Computed values

1. Pd6CoSi7 (space group P4/mmm): PBEsol compression modulus 183 GPa
2. Pb2CdS3 (space group I4/mmm): SevenNet-0 (machine-learned potential) compression modulus 41 GPa
3. PtCuPTe2 (space group Cmc21): r2SCAN compression modulus 97 GPa
4. Zr6RuC (space group P-1): PBEsol compression modulus 119 GPa
5. MgMn4S3Se2 (space group R3m), at the lattice parameters of MgCd4S3Se2: PBEsol compression modulus 37 GPa
6. MgZr3N4 (space group Pm-3m): HSE06 compression modulus 253 GPa
7. Ta6WMo (space group I4/mmm): PET-OMAD-S (machine-learned potential) compression modulus 195 GPa
8. C2N2Se3 (space group Pnma), on the lattice of C2N2S3: r2SCAN+D3(BJ) compression modulus 26 GPa
9. Sr2Ni3ZnGa4 (space group P-4m2): PBEsol compression modulus 82 GPa
10. Cu3Ni3Cd2 (space group Pmmm): r2SCAN compression modulus 149 GPa
11. Sc4RuAg3 (space group P4/mmm): PET-OMat-S (machine-learned potential) compression modulus 89 GPa
12. BaSrSbBr (space group R3m): PBEsol compression modulus 24 GPa
13. Mg3NbO4 (space group Cmmm): r2SCAN (remark: doubtful: the cells may be in different spin or electronic states, so their differences needn't come from the stated change) compression modulus 186 GPa
14. Fe3CoPtNi7 (space group Pmmm): r2SCAN compression modulus 212 GPa
15. Ti4MnSe8 (space group C2/m): PET-OMat-S (machine-learned potential) compression modulus 38 GPa
16. WPt4Ag3 (space group I4/mmm): PET-OMat-S (machine-learned potential) compression modulus 170 GPa